{"compound": "(101) surface of α-cristobalite SiO2 with 4.9 Q³ silanols per nm²", "system": "reaction O-SiMe2(OMe)* + H2O → O-SiMe2(OH)* + MeOH (co-reactant's ligand exchange; following O-H* + SiMe2(OMe)2 → O-SiMe2(OMe)* + MeOH; the grafted Si is bonded to one O of the surface), in-plane supercell area of 1.63 nm²", "method": "transition-state theory on RPBE//r2SCAN+rVV10", "remark": "r2SCAN+rVV10 missed its lab check on barriers; a higher saddle may lie on the way", "log_10 r for barrier crossing from the gas phase (r in s⁻¹ per unoccupied site, p = 1 Torr, T = 100 °C)": -14.9, "log_10 r for barrier crossing from the gas phase (r in s⁻¹ per unoccupied site, p = 1 Torr, T = 200 °C)": -11.6, "log_10 r for barrier crossing from the gas phase (r in s⁻¹ per unoccupied site, p = 1 Torr, T = 300 °C)": -9.4, "log_10 r for barrier crossing from the gas phase (r in s⁻¹ per unoccupied site, p = 1 Torr, T = 400 °C)": -7.8, "base-10 logarithm of the forward reaction rate constant (s⁻¹) from the adsorbed complex at 100 °C": -8.9, "base-10 logarithm of the forward reaction rate constant (s⁻¹) from the adsorbed complex at 200 °C": -4.5}
{"compound": "OH-functionalized silicon (111) with a single Si-OH bond at each outermost atom", "system": "etch step (*Si)3Si(OH) + HCl(g) → (*Si)2SiCl(OH) + *SiH (HCl breaking the Si-Si back bond), simulation cell of 1.15 nm²", "method": "transition-state theory on HSE06-D3(BJ)//r2SCAN+rVV10 with a CCSD(T) cluster correction", "remark": "r2SCAN+rVV10 missed its lab check on barriers; a higher saddle may lie on the way; a lower path may exist; the saddle covers only a later part of the step", "common logarithm of the rate in s⁻¹ per empty site for crossing the barrier from the gas at 1 Torr and 25 °C": -19.6, "common logarithm of the rate in s⁻¹ per empty site for crossing the barrier from the gas at 1 Torr and 250 °C": -10.2, "common logarithm of the rate in s⁻¹ per empty site for crossing the barrier from the gas at 1 Torr and 600 °C": -5.0, "log10 k (k in s⁻¹, reaction from the adsorbed state, 25 °C)": -14.2, "log10 k (k in s⁻¹, reaction from the adsorbed state, 250 °C)": -2.4, "log10 k (k in s⁻¹, reaction from the adsorbed state, 600 °C)": 3.9}
{"compound": "Ge(111), with one H on each top Ge atom", "system": "etch step (*Ge)SiH3 + H2O(g) → *GeH + SiH3(OH)(g) (H2O breaking the last Si-Ge back bond), 1.25 nm² cell", "method": "transition-state theory on HSE06-D3(BJ)//r2SCAN+rVV10", "remark": "r2SCAN+rVV10 missed its lab check on barriers", "common logarithm of the rate in s⁻¹ per empty site for crossing the barrier from the gas at 1 Torr and 25 °C": -19.1, "common logarithm of the rate in s⁻¹ per empty site for crossing the barrier from the gas at 1 Torr and 250 °C": -10.4, "common logarithm of the rate in s⁻¹ per empty site for crossing the barrier from the gas at 1 Torr and 600 °C": -5.6}
{"compound": "clean Si0.5Ge0.5(001)-2×1, strained to the lattice of Si (−2.0%)", "system": "reaction AsH3(g) → AsH2* + H* (dissociative adsorption; AsH2 goes to the Si atom and H to the Ge atom) at the two atoms of one dimer (bare Si and bare Ge), 2.36 nm² cell", "method": "transition-state theory on RPBE//r2SCAN+rVV10", "remark": "r2SCAN+rVV10 missed its lab check on barriers; one random arrangement of the alloy", "lg(r/s⁻¹) per free surface site, gas → TS, 1 Torr, 400 °C": -0.6, "lg(r/s⁻¹) per free surface site, gas → TS, 1 Torr, 600 °C": 0.1, "lg(r/s⁻¹) per free surface site, gas → TS, 1 Torr, 800 °C": 0.6, "lg(r/s⁻¹) per free surface site, gas → TS, 1 Torr, 1000 °C": 1.0, "log10 of the surface reaction rate constant in s⁻¹, starting from the adsorbed state, at 400 °C": 7.8, "log10 of the surface reaction rate constant in s⁻¹, starting from the adsorbed state, at 600 °C": 8.8}
{"compound": "(0001) surface of β-Si3N4 covered with NH2 (6.0 nm⁻²) and NH (6.0 nm⁻²)", "system": "reaction N-SiH(NH2)2* + NH3 → N-Si(NH2)3* + H2 (co-reactant's ligand exchange; following N-H* + SiH2Cl2 → N-SiH2Cl* + HCl and then N-SiH2Cl* + NH3 → N-SiH2(NH2)* + HCl and then N-SiH2(NH2)* + NH3 → N-SiH(NH2)2* + H2; the grafted Si is bonded to one NH of the surface), in-plane supercell area of 1.50 nm²", "method": "transition-state theory on RPBE//r2SCAN+rVV10", "remark": "r2SCAN+rVV10 missed its lab check on barriers; a higher saddle may lie on the way", "log_10 r for barrier crossing from the gas phase (r in s⁻¹ per unoccupied site, p = 1 Torr, T = 100 °C)": -22.4, "log_10 r for barrier crossing from the gas phase (r in s⁻¹ per unoccupied site, p = 1 Torr, T = 200 °C)": -17.3, "log_10 r for barrier crossing from the gas phase (r in s⁻¹ per unoccupied site, p = 1 Torr, T = 300 °C)": -14.0, "log_10 r for barrier crossing from the gas phase (r in s⁻¹ per unoccupied site, p = 1 Torr, T = 400 °C)": -11.6}
{"compound": "AlN(000-1) covered with H", "system": "reaction InCH3(g) + H* → InH(CH3)* (insertion in a surface bond) at a surface N atom, three in four outer atoms covered by H, A = 1.00 nm²", "method": "transition-state theory on RPBE//r2SCAN+rVV10", "remark": "not checked against measurements", "log_10 r for barrier crossing from the gas phase (r in s⁻¹ per unoccupied site, p = 1 Torr, T = 1100 °C)": -1.4, "log_10 r for barrier crossing from the gas phase (r in s⁻¹ per unoccupied site, p = 1 Torr, T = 1350 °C)": -0.7, "log_10 r for barrier crossing from the gas phase (r in s⁻¹ per unoccupied site, p = 1 Torr, T = 1600 °C)": -0.1}
{"compound": "clean rutile TiO2(110) surface", "system": "etch step *TiF + HF(g) → *TiF-F + H (on 1 O) (HF splitting its H-F bond; once the site has reacted with 1 HF), surface area of 1.15 nm² per cell", "method": "transition-state theory on HSE06-D3(BJ)//r2SCAN+rVV10", "remark": "not checked against measurements; a higher saddle may lie on the way; sensitive to the slab's thickness", "log10 of the pseudo-first-order rate constant in s⁻¹ per free site, from the gas at 1 Torr and 250 °C": 1.1, "log10 of the pseudo-first-order rate constant in s⁻¹ per free site, from the gas at 1 Torr and 600 °C": 1.7, "log10 of the surface reaction rate constant in s⁻¹ at 25 °C, from the adsorbed state": -2.5, "log10 of the surface reaction rate constant in s⁻¹ at 250 °C, from the adsorbed state": 4.3, "log10 of the surface reaction rate constant in s⁻¹ at 600 °C, from the adsorbed state": 7.9}
{"compound": "otherwise H-covered 3C-SiC(001)-2×1", "system": "reaction SiHCl3(g) → SiHCl2* + Cl* (dissociative adsorption) at the two atoms of one dimer (bare Si and bare Si), A = 1.52 nm² per surface cell", "method": "transition-state theory on rev-vdW-DF2//r2SCAN+rVV10", "remark": "r2SCAN+rVV10 missed its lab check on barriers", "lg(r/s⁻¹) per free surface site, gas → TS, 1 Torr, 1100 °C": 2.5, "lg(r/s⁻¹) per free surface site, gas → TS, 1 Torr, 1350 °C": 2.4, "lg(r/s⁻¹) per free surface site, gas → TS, 1 Torr, 1600 °C": 2.3, "log10 of the surface reaction rate constant in s⁻¹, starting from the adsorbed state, at 1100 °C": 12.0, "log10 of the surface reaction rate constant in s⁻¹, starting from the adsorbed state, at 1350 °C": 12.0}
{"compound": "bare In0.5Ga0.5As(110)", "system": "etch step CH3F(g) → CH3 (on 1 As) + F (on 1 Ga) (CH3F breaking its C-F bond), 1.46 nm² cell", "method": "transition-state theory on HSE06-D3(BJ)//r2SCAN+rVV10", "remark": "not checked against measurements; the alloy is an ordered stand-in", "common logarithm of the rate in s⁻¹ per empty site for crossing the barrier from the gas at 1 Torr and 25 °C": -5.5, "common logarithm of the rate in s⁻¹ per empty site for crossing the barrier from the gas at 1 Torr and 250 °C": -2.4, "common logarithm of the rate in s⁻¹ per empty site for crossing the barrier from the gas at 1 Torr and 600 °C": -0.5, "log10 k (k in s⁻¹, reaction from the adsorbed state, 25 °C)": -2.7, "log10 k (k in s⁻¹, reaction from the adsorbed state, 250 °C)": 3.0, "log10 k (k in s⁻¹, reaction from the adsorbed state, 600 °C)": 6.0}
{"compound": "hydroxylated α-Al2O3(0001), with 15.3 bridging OH per nm²", "system": "reaction Co(CO)3(NO) → Co(CO)2(NO)* + CO (neutral ligand's displacement), 1.37 nm² cell", "method": "transition-state theory on RPBE//r2SCAN+rVV10", "remark": "not checked against measurements", "lg(r/s⁻¹) per free surface site, gas → TS, 1 Torr, 100 °C": -24.4, "lg(r/s⁻¹) per free surface site, gas → TS, 1 Torr, 200 °C": -18.9, "lg(r/s⁻¹) per free surface site, gas → TS, 1 Torr, 300 °C": -15.2, "lg(r/s⁻¹) per free surface site, gas → TS, 1 Torr, 400 °C": -12.7}
{"compound": "amorphous Si2N2O with surface concentrations [NH2] = 1.7 nm⁻², [OH] = 3.4 nm⁻² and [NH] = 3.4 nm⁻²", "system": "etch step (*N)(*O)2SiF + H2O(g) → (*N)(*O)SiF(OH) + *OH (H2O breaking the Si-O back bond), reacting Si with initial Si–F 1.59 Å, Si–O 1.62 and 1.62 Å and Si–N 1.70 Å, 1.62 Å bond cleaved, 1.18 nm² supercell", "method": "transition-state theory on HSE06-D3(BJ)//r2SCAN+rVV10", "remark": "r2SCAN+rVV10 missed its lab check on barriers; its edge-sharing tetrahedra may be unusually reactive; one patch of a glass that a learned potential made; one site of one small amorphous model; the surface is metastable, as it has a lower form", "common logarithm of the rate in s⁻¹ per empty site for crossing the barrier from the gas at 1 Torr and 250 °C": -5.8, "common logarithm of the rate in s⁻¹ per empty site for crossing the barrier from the gas at 1 Torr and 600 °C": -2.5, "log10 k (k in s⁻¹, reaction from the adsorbed state, 25 °C)": -13.4, "log10 k (k in s⁻¹, reaction from the adsorbed state, 250 °C)": -2.2, "log10 k (k in s⁻¹, reaction from the adsorbed state, 600 °C)": 3.8}
{"compound": "bare InAs(110)", "system": "etch step CH2F2(g) → CH2F (on 1 As) + F (on 1 In) (CH2F2 breaking its C-F bond), 1.57 nm² cell", "method": "transition-state theory on RPBE//r2SCAN+rVV10", "remark": "not checked against measurements", "common logarithm of the rate in s⁻¹ per empty site for crossing the barrier from the gas at 1 Torr and 25 °C": -18.0, "common logarithm of the rate in s⁻¹ per empty site for crossing the barrier from the gas at 1 Torr and 250 °C": -9.5, "common logarithm of the rate in s⁻¹ per empty site for crossing the barrier from the gas at 1 Torr and 600 °C": -4.7}